DFT results

compound; symmetry; system; observed; functional; result
CoF3; #1; -; CoF3 (hexagonal, R-3c): formation enthalpy = -789.9 kJ/mol (298 K); r²SCAN+U; ΔHf -2.1 eV atom⁻¹
Ag2BaTe2; #139; NM calculation; -; r²SCAN+rVV10; cell volume per atom 29 Å³ per atom